Computed values

At the DFT-r2SCAN level, the (311) surface of CoSi2 (space group Fm-3m) (fluorite-type structure, 16.0 Å slab, relaxed in the 1×1 cell, cut between atomic planes 0.40 Å apart, with Co outermost on one side and Si on the other, on the side cut with Co outermost, for the Si atom 1.57 Å below the outermost atom) (remark: may be of another magnetic state; r2SCAN probably overstates the clean faces' magnetism) shows a z − z_bulk (z along the outward surface normal) of 0.06 Å, a displacement parallel to the surface from the ideal bulk site of 0.05 Å, a net Bader charge of 0.42 e and a shortest Si-Co interatomic distance of 2.287 Å.
At the r²SCAN+rVV10 + SOC level, Fe substituting for W adjacent to V_S in free-standing monolayer 2H-WS2 (remark: such values missed their lab check) shows a (+1/0) level relative to the valence band maximum of -0.07 eV, a (+1/0) level's depth below the conduction band minimum of 1.78 eV, a (+1/0) transition level referenced to vacuum of -5.80 eV, a (0/-1) level relative to the valence band maximum of 1.16 eV, a (0/-1) level's depth below the conduction band minimum of 0.55 eV and a (0/-1) transition level referenced to vacuum of -4.56 eV.
According to DFT-PBEsol, TiO2 (anatase, 8 f.u.) with P on 1 of the Ti sites and N on 1 of the O sites (most stable arrangement identified, P1 cell fully relaxed at 0 GPa) (remark: not checked against measurements) has a lowest optical phonon frequency at q = 0 (24-atom cell, no non-analytic correction) of 47 cm-1 and a highest optic-mode wavenumber at the Brillouin-zone centre (cell of 24 atoms, LO–TO splitting omitted) of 1029 cm-1.
According to HSE06 on r²SCAN geometries, diamond-structure Si (Fd-3m) in which Sb replaces 1.85% of the atoms (N_Sb = 9.2×10²⁰ cm⁻³) (regularly spaced neutral dopants, constrained to the pristine r2SCAN cell, no SO coupling) (remark: not checked against measurements) has a Fermi level relative to the conduction band minimum of the undoped host at the same electron concentration with a jellium background of 0.269 eV.